Calculated properties

r2SCAN+rVV10 run on one Ta atom on free-standing monolayer 1T-TiS2 with two S vacancies, one in each face and as close as they can be, at its deepest site (remark: the spin state depends on the k-mesh; a lower state that displaces an atom of the sheet isn't counted) finished: Ta magnetic moment (Hirshfeld) = 0.02 μ_B, net spin moment = 3 μ_B